[rev-vdW-DF2] the reaction MoO2Cl2* → MoOCl2* + O* on Mo(321) precovered with 12.6 NH per nm², 1.11 nm² cell (remark: this method missed its lab check on clean surfaces' barriers; a bond is so stretched that an adsorbate may be little more than its pieces; it may split as it lands; the barrier may be far too high, as the path may not begin at the reactant's lowest pose; the layer rearranges into a higher form than its reference, and a lower one may exist; the barrier may be far too high, as the top wasn't joined to the reactant; no saddle, as the path falls straight to the products): proposed-path barrier height above the adsorbed initial state = 0.69 eV